Computed values

When decohesion between adjacent (211) planes in TiN (space group Fm-3m) (interlayer spacing 0.86 Å at the cut, mixed Ti/N termination on both faces) is calculated with r²SCAN (remark: r2SCAN probably overstates the clean faces' magnetism), the rigid separation energy (at a rigid opening of 1.4 Å) is 5.787 J/m², the rigid separation energy (at a rigid opening of 1.9 Å) is 6.857 J/m², the rigid separation energy (at a rigid opening of 2.6 Å) is 7.526 J/m², the rigid separation energy (at a rigid opening of 3.6 Å) is 7.877 J/m² and the rigid separation energy (rigidly separated, far apart) is 8.022 J/m². We ran r²SCAN on wurtzite AlN with Ga on 83.3% of the cation sites (stress-free, one quasi-random Ga40Al8N48 cell) and found that its lattice constant a is 3.170 Å and its lattice constant c is 5.155 Å. When the reaction GeH4(g) → GeH3* + H* (dissociative adsorption) at the two atoms of one dimer (bare Si and bare Si) on clean Si(001)-(2×1) with one Ge atom in the nearest equivalent top-layer site not bonded to the reaction site (2.36 nm² supercell) is calculated with r2SCAN+rVV10, the Ge-Si distance at the transition state (a bond that the reaction forms) is 2.95 Å, the H-Si distance at the transition state (a bond that the reaction forms) is 1.60 Å, the Ge-H distance at the transition state (a bond that the reaction breaks) is 1.82 Å and the lower bound on the transition state's imaginary frequency is 199 cm-1. When the reaction HCl(g) → HCl(surface, split or whole) on OH-bearing a-Al2O3 + 1.8 HCl(ads)/nm² in a rearranged geometry (1.11 nm² supercell) is calculated with r2SCAN+rVV10 (remark: not checked against measurements; a rebuilt layer, which a real surface needn't reach; one patch of a glass that a learned potential made), the mean reaction energy (from zero up to this coverage) is -1.40 eV and the mean reaction energy (from 0.9 per nm² up to this coverage) is -1.54 eV. We ran r²SCAN on w-GaN:B with B at 16.7% of cation sites (Ga40B8N48 SQS (one configuration), (0001) film strained biaxially by 0%, homogeneous +P to -P or reverse switching through the layered hexagonal structure) (remark: not checked against measurements) and found that its switching barrier is 397.0 meV per formula unit and its energy of the reversed state relative to the start, with the dopants left in place is 4.8 meV per formula unit. When the intermediate in the aqueous cleavage of the Si-Cl bond of SiH3-Cl by water (3 further explicit waters, in pure water, associative path; at this point: adduct) is calculated with B3LYP-D4/C-PCM, the Si-Cl distance (bond to the leaving group) is 2.343 Å, the Si-O distance (new bond) is 1.943 Å and the angle between the new bond and the bond to the leaving group is 177 degrees. When the reaction Ti(CH3)CpCl2* → TiCpCl2* + CH3* on Al-terminated Al3Ti(110) is calculated with harmonic transition-state theory on r2SCAN+rVV10//rev-vdW-DF2 (remark: the same calculation in rev-vdW-DF2 missed its lab check on barriers; the barrier may be far too high, as the path may not begin at the reactant's lowest pose; only an estimate, as no saddle converged), the log10 of the forward rate constant in s⁻¹ (200 °C) is 7.4, the log10 of the forward rate constant in s⁻¹ (300 °C) is 8.3 and the log10 of the forward rate constant in s⁻¹ (400 °C) is 8.9. When an Ag atom occupying a Si lattice site in quartz (SiO2) (space group P3221) (charge -2, spin 1/2, about C2 symmetry, nucleus: O with 2 Si at 1.59 to 1.64 Å, 4.67 Å from the atom with the most spin, mean of 2 alike) is calculated with r2SCAN on HSE06 geometries (remark: in a test radical the isotropic part was over 25% off the all-electron value), the isotropic ¹⁷O hyperfine coupling a is -4.48 MHz and the axial ¹⁷O hyperfine coupling b (A∥ = a + 2b) is -0.70 MHz. When a Ga atom (neighbours O at 1.83, 1.84, 1.85 and 1.89 Å; nearest metal Ga at 3.12 Å; 6.7 Å from the defect) at an O vacancy holding one H (charge 0; as H on metal; the missing O was bonded to 1 In, 1 Ga and 2 Zn; nearest metals Ga at 1.6 Å, Zn at 1.9 Å, In at 2.6 Å, Zn at 2.6 Å and Zn at 3.6 Å) in amorphous indium gallium zinc oxide with an atomic ratio of In:Ga:Zn = 1:3:2 is calculated with LAK on r2SCAN geometries (remark: a learned potential made the glass; it may ionize in a larger cell; this form is never the stable one in HSE06), the net s spin on the atom (in its PAW sphere) is 0.003 electrons, the net p spin on the atom (in its PAW sphere) is 0.002 electrons and the net d spin on the atom (in its PAW sphere) is 0.000 electrons. We ran r2SCAN+rVV10 on Y-Nb co-doped m-ZrO2 (P21/c), 3.12 cat% Y and 3.12 cat% Nb (zero stress, one Zr30YNbO64 special quasirandom structure (SQS)) and found that its mean static permittivity (at fixed strain) is 20.2, its lowest principal static permittivity (at fixed strain) is 16.3, its middle principal static permittivity (at fixed strain) is 21.3 and its highest principal static permittivity (at fixed strain) is 23.0. We ran ωB97X-D3(BJ) on gaseous PtCl2⁻ (doublet, anion of: platinum dichloride) and found that its Hirshfeld charge on the Pt atom is -0.13 e, its Hirshfeld charge on each Cl atom is -0.44 e, its Hirshfeld spin population on the Pt atom is 0.81 and its Hirshfeld spin population on each Cl atom is 0.10. When a C atom (in C4H12N, which has no bond to the surface; bonded to 2 H, N and C) of reacted BuNH2 (turned into C4H12N (with H from the slab, with no bond to the surface)) on hydroxylated (001) face of anatase-phase TiO2 bearing 4.7 terminal OH groups per square nanometer (areal coverage of 0.78 per square nanometer) is calculated with PBEsol ΔSCF on r2SCAN+rVV10 geometries (remark: not checked against measurements; the real surface's full reconstruction is left out; other products may be lower), the core-level C 1s binding-energy shift (relative to C bonded to 2 H, N and C in gaseous BuNH2) is 0.84 eV. When the mean line of the regular C atoms inside the 4H-SiC in a stack of SiO2 on the polar faces of 4H-SiC (model 3) is calculated with HSE06 ΔSCF (remark: one small model of the interface), the core-level C 1s binding energy (from the valence band maximum of 4H-SiC, calibrated to one measured line) is 281.51 eV. When an O atom (bonded to 1 In, 1 Ga and 2 Zn; 2.74 Å from the defect) at interstitial H (charge -1; as H on metal; nearest metals Zn at 1.6 Å, Zn at 1.8 Å, In at 2.7 Å, In at 2.7 Å and Zn at 3.2 Å) in InGaZnO4 (amorphous) is calculated with HSE06 on r2SCAN geometries (remark: such values missed their lab check; a learned potential made the glass; usually not the lowest form at this charge; includes a lasting rearrangement of the glass), the quadrupole coupling C_Q of ¹⁷O is 3.18 MHz. We ran r2SCAN+rVV10//rev-vdW-DF2 on SiN(CH3)2(ads) → N(CH3)2(ads) + Si(ads) on the Mo(110) surface (remark: not checked against measurements) and found that its reaction energy (each species adsorbed separately) is -0.35 eV. We ran optB86b-vdW on a 5-layer stack of GaSe in AbbA BccB AbbA BccB AbbA stacking (stacking listed bottom to top, anions in uppercase) (remark: not checked against measurements) and found that its spacing between the facing atomic planes of layers 1 and 2 (from the bottom) is 3.216 Å, its spacing between the facing atomic planes of layers 2 and 3 (from the bottom) is 3.210 Å, its spacing between the facing atomic planes of layers 3 and 4 (from the bottom) is 3.210 Å and its spacing between the facing atomic planes of layers 4 and 5 (from the bottom) is 3.216 Å. When gaseous GaMe2(NMe3) (name: dimethyl(trimethylamine)gallium) is calculated with binary-encounter-Bethe (BEB) theory on Hartree-Fock orbitals with an ωB97M-V threshold (remark: not checked against measurements), the total electron-impact ionization cross section at 50 eV is 18.8 Å², the total electron-impact ionization cross section at 70 eV is 19.9 Å², the total electron-impact ionization cross section at 100 eV is 19.3 Å², the total electron-impact ionization cross section at 200 eV is 15.4 Å², the total electron-impact ionization cross section at 500 eV is 9.16 Å² and the total electron-impact ionization cross section at 1000 eV is 5.63 Å². When an As atom occupying a Nb lattice site in B-Nb2O5 (space group C2/c) is calculated with r2SCAN with HSE06 band edges (remark: the carriers may be the host's own; a charge may not be stable; the host's gap is unsure; the carriers probably lie mostly on the host's atoms), the transition level above valence band (+4/0) is 1.00 eV and the transition level below conduction band (+4/0) is 3.06 eV. When a tetragonal P42/nmc ZrO2 (100) film sandwiched between W(110) electrodes under short-circuit conditions (8 cation planes thick, clamped to the polar phase's lattice, pseudocubic indices, fourfold axis in the plane along the polar phase's long axis, bcc W strained to fit the film, abrupt single-domain model) is calculated with RPBE on r2SCAN+rVV10 geometries (remark: the same calculation in HSE06 missed its lab check), the electron barrier (mean of both interfaces) is 0.74 eV and the hole barrier (mean of both interfaces) is 3.40 eV. We ran HSE on H at an interstitial site in amorphous In-Ga-Zn oxide (In:Ga:Zn = 1:1:4 at. ratio) (EF − E_CBM = 0, Δμ = 0 with respect to ½H2) (remark: a learned potential made the glass; not checked against measurements) and found that its standard deviation over sites of the formation energy (charge +1) is 0.22 eV and its standard deviation over sites of the formation energy (charge -1, counting only the hydride at -1) is 0.31 eV. We ran HSE on an Y vacancy in cubic Y2O3 (space group Ia-3) (charge +2, spin 3/2, on the Y site with 6 O at a mean 2.28 Å, about C2 symmetry, nucleus: O with 1 O at 1.32 Å and 2 Y at 2.57 to 2.62 Å, 3.67 Å from the atom with the most spin, mean of 2 alike) (remark: the state is in doubt; the ground state is unsure) and found that its principal ¹⁷O hyperfine value (smallest in size) is 12.0 MHz, its principal ¹⁷O hyperfine value (middle in size) is 13.3 MHz, its principal ¹⁷O hyperfine value (largest in size) is -71.6 MHz and its core-polarization part of the isotropic ¹⁷O hyperfine coupling is 23.1 MHz. When the S-loss channel forming AsS⁻ in DEA to gaseous AsS2 is calculated with B2GP-PLYP-D3(BJ)//ωB97X-D3(BJ) (remark: not checked against measurements), the thermochemical threshold energy at 0 K is 1.01 eV. We ran RPBE on C substituting for Si at the coincidence interface of C54 TiSi2(001) with Si-terminated 3C-SiC(111) (one solute atom per 0.59 nm², matched at 3:7 surface cells, rotated by 10.7°, SiC strained by 1.6% and 1%, with a the shortest axis and c the longest) (remark: the same calculation in r2SCAN missed its lab check; an idealized interface, with no sites tried inside the SiC) and found that its Rice-Wang change in the work of separation per solute atom (negative if embrittling) (solute on the TiSi2 fracture surface) is -0.44 eV. We ran BEEF-vdW on rev-vdW-DF2 geometries on an ordered monolayer of the alcohol C10H5F17O (R-OH → RO* + H*, R = 1H,1H,2H,2H-perfluorodecyl, H* on a surface anion) on clean Cu2O(111) (surface density 3.23 molecules per nm², 1 in each cell) (remark: this kind of calculation missed its lab check; such changes were mostly too negative; a non-stoichiometric surface may be more stable; protons moved, so the layer isn't quite the equation's product; includes a rearrangement of the surface) and found that its change in work function on coating (the step in the vacuum level, with no band bending) is -0.47 eV. When the etch step (*Si)2(*SiH)CF + HF(g) → (*Si)2CHF + *SiHF (HF breaking the C-Si dimer bond; C in place of the reacting Si atom) on Si(100)-(2×1), with one H on each dimer atom (1.18 nm² cell) is calculated with RPBE//r2SCAN+rVV10 (remark: not checked against measurements), the adsorption energy before reaction (negative if bound) is -0.05 eV and the reaction energy (from the separated reactants to the product) is -1.69 eV. We ran HSE06 on r2SCAN geometries on an In atom (neighbours O at 2.03, 2.11, 2.11, 2.21 and 2.23 Å; nearest metal Ga at 2.97 Å; 4.57 Å from the defect) at an O vacancy (charge +1; the missing O was bonded to 2 In and 2 Ga; nearest metals In at 1.8 Å, Ga at 2.0 Å, In at 2.3 Å, Ga at 2.8 Å and Ga at 3.4 Å) in amorphous indium-gallium oxide (2:1 In:Ga) (remark: a learned potential made the glass; it may ionize in a larger cell; this form is never the stable one in HSE06) and found that its net s spin on the atom (in its PAW sphere) is 0.005 electrons, its net p spin on the atom (in its PAW sphere) is 0.002 electrons and its net d spin on the atom (in its PAW sphere) is 0.000 electrons. We ran ωB97M-V//r2SCAN+rVV10 on the reaction N-H* + BuCCH → N-(BuCCH·H)* (BuCCH = 1-hexyne) on amorphous Si3N4 film surface with NH2 and NH site densities of 4.3 and 4.3 nm⁻², respectively (surface cell area 1.16 nm²) (remark: not checked against measurements; its edge-sharing tetrahedra may be unusually reactive; one patch of a glass that a learned potential made; the slab has a lower form) and found that its reaction energy (from the separated reactants to the adsorbed products) is -1.80 eV. When a Co atom occupying an Al lattice site in AlNi (space group Pm-3m) is calculated with GGA-PBEsol (remark: not checked against measurements), the formation energy relative to that of Co's most stable site (extreme Ni-rich limit, where a native defect costs no energy) is 0.38 eV, the formation energy relative to that of Co's most stable site (extreme Al-rich limit, where a native defect costs no energy) is 2.38 eV and the formation energy relative to that of Co's most stable site (chemical potentials midway between their two extremes) is 1.38 eV. When a Mg vacancy in periclase (MgO) (charge +1, spin 3/2, about C2v symmetry, nucleus: O with 6 Mg at 2.07 to 2.14 Å, 2.94 Å from the atom with the most spin, mean of 8 alike) is calculated with HSE (remark: HSE06, which gave the structure, may spread the hole too far), the isotropic ¹⁷O hyperfine coupling a is -0.67 MHz, the axial ¹⁷O hyperfine coupling b (A∥ = a + 2b) is -1.74 MHz, the quadrupole coupling eQVzz/h of ¹⁷O is -0.70 MHz, the field-gradient asymmetry η is 0.58, the net spin on the atom (in its Voronoi cell) is 0.028 electrons and the net s spin on the atom (in its PAW sphere) is 0.001 electrons. When polar o-HfO2 with 6.25% of the cations replaced by Co and 3.12% of the O sites left vacant as compensation (zero pressure, single Hf30Co2O62 SQS realization, uniform (no nucleation or domain walls) switching through the tetragonal phase) is calculated with r²SCAN (remark: not checked against measurements; the band's highest image may be no saddle), the switching barrier is 56.6 meV per formula unit. When the Σ35 (513)[11-2] symmetric tilt grain boundary in fcc Cu is calculated with r²SCAN (remark: not checked against measurements), the work of separation is 3.01 J/m². When a 180° domain wall on the (100) plane of Pca2_1 ZrO2 (with the tetragonal pattern reversed and the polar layers in register, strained across the polar axis by 0% along a and -3% along b) is calculated with r2SCAN+rVV10, the mean bond length of Zr (inside a domain) is 2.149 Å, the mean bond length of Zr (at the wall) is 2.161 Å and the mean bond length of Zr (at the moving wall's transition state) is 2.167 Å.